Calculated properties

| Compound | Symmetry | System | Functional | Median phonon mean free path for heat conduction [nm] | κ-weighted median phonon speed [km/s] | Median lifetime of heat-carrying phonons [ps] |
|---|---|---|---|---|---|---|
| LaBN2 | P-1 | at 600 K | r2SCAN | 16 | 2.7 | 5.3 |